## Na₃MoF₆ (space group Fm3̄m)
r²SCAN+U results
calculated E_gap: 3.0 eV